Calculated properties

formula & case & theory & remark & result \\
\hline
the reaction Ru(CH3)Cp(CO)2* → Ru(CH3)(CO)2* + (Cp)* on Ru(0001) precovered with 10.1 O per nm² & 1.59 nm² cell & optB88-vdW//rev-vdW-DF2 & the same calculation in rev-vdW-DF2 missed its lab check on clean surfaces' barriers; DFT didn't follow the whole path & activation energy from the adsorbed reactant 1.89 eV; E$_{TS}$ relative to the gas-phase reactant 0.69 eV \\
reaction Al(CH3)* → Al* + CH3* on Al-terminated γ-TiAl(110) precovered with 15.3 Al per nm² & supercell area of 1.37 nm² & rev-vdW-DF2 & this method missed its lab check on clean surfaces' barriers & activation energy from the adsorbed reactant 0.69 eV; reverse activation energy relative to the separately adsorbed products 0.73 eV; difference in gas-referenced transition-state energy between the covered and clean surfaces (covered − clean) -0.48 eV \\
reaction Rh(EtCp)(cod)* → Rh(cyclo[CCH2CH2CHCHCH2CH2CH])(EtCp)* + H* on Rh(100) & cod: 1,5-cyclooctadiene & rev-vdW-DF2 & this method missed its lab check; an adsorbed state has a lower form, perhaps behind a barrier; the path may rise further; only an estimate, as no saddle converged; further bonds break past the saddle & activation energy from the adsorbed reactant 0.11 eV \\
reaction CoCp(CO)* → Co(CO)* + (Cp)* on Co/Si-terminated CoSi2(110) & - & r2SCAN+rVV10//rev-vdW-DF2 & the same calculation in rev-vdW-DF2 missed its lab check; the path may rise further; only an estimate, as no saddle converged & activation energy from the adsorbed reactant 1.85 eV \\
reaction Al(CH3)(Cp)* → Al(Cp)* + CH3* on Al-terminated NiAl(100) & - & rev-vdW-DF2 & this method missed its lab check; an adsorbate's ring lies on the surface, and has nearly left its metal; the saddle is mainly another motion than the bond's breaking & activation energy from the adsorbed reactant 0.57 eV \\
dissociation of adsorbed CH$_{3}$CH(CH$_{3}$)OH into adsorbed CH$_{3}$CH(CH$_{2}$)OH and H on I-precovered Mo(110) (5.3 I atoms per nm²) & supercell area of 1.12 nm² & optB88-vdW//rev-vdW-DF2 & the same calculation in rev-vdW-DF2 missed its lab check on clean surfaces' barriers; the barrier may be too high, as the path starts above the reactants' lowest state & activation energy from the adsorbed reactant 1.24 eV; E$_{TS}$ relative to the gas-phase reactant 0.44 eV; difference in gas-referenced transition-state energy between the covered and clean surfaces (covered − clean) 0.75 eV \\
splitting of chemisorbed Ir(C$_{2}$H$_{4}$) into a iridium adatom and adsorbed C$_{2}$H$_{4}$ on Ir(100) & - & rev-vdW-DF2 & this method missed its lab check; an earlier saddle may be higher & activation energy from the adsorbed reactant 0.69 eV \\
the reaction CO* → C* + O* on Al-terminated RuAl(100) precovered with 11.2 CO per nm² & 1.07 nm² cell & optB88-vdW//rev-vdW-DF2 & the same calculation in rev-vdW-DF2 missed its lab check on clean surfaces' barriers; the surface itself rearranges & activation energy from the adsorbed reactant 2.24 eV; E$_{TS}$ relative to the gas-phase reactant 2.13 eV \\
reaction SiF* → F* + Si* on Si-terminated NbSi2(10-12) precovered with 13.7 Si per nm² & supercell area of 1.53 nm² & rev-vdW-DF2 & this method missed its lab check on clean surfaces' barriers; the surface itself rearranges; the layer has a lower arrangement that the search missed & activation energy from the adsorbed reactant 0.47 eV; reverse activation energy relative to the separately adsorbed products 0.84 eV \\
reaction Ni(cyclo[CCHCHCHCH])(Cp)* → Ni(Cp)* + cyclo[CCHCHCHCH]* on Ni/Si-terminated NiSi(010) (axes b < a < c) & - & RPBE//rev-vdW-DF2 & an adsorbate's ring lies on the surface, and has nearly left its metal; the surface itself rearranges; the barrier may be far too high, as the path may not begin at the reactant's lowest pose; may include a sideways shift of the top layer, which this method favours & activation energy from the adsorbed reactant 0.41 eV \\
reaction CHC* → CH* + C* on Al-terminated D023-ZrAl3(110) & - & optB88-vdW//rev-vdW-DF2 & the same calculation in rev-vdW-DF2 missed its lab check; the saddle has no imaginary mode on a rigid slab & activation energy from the adsorbed reactant 1.16 eV \\
the reaction Ti(N(CH3)2)3(Cp)* → Ti(CH3NCH2)(N(CH3)2)2(Cp)* + H* on Si-terminated C54-TiSi2(111) precovered with 8.8 Si per nm² & 1.82 nm² cell & RPBE//rev-vdW-DF2 & the barrier may be too high, as the path starts above the reactants' lowest state; the search may have missed a lower arrangement of the layer; the reactant is unbound in this method, so this means little & activation energy from the adsorbed reactant 0.88 eV \\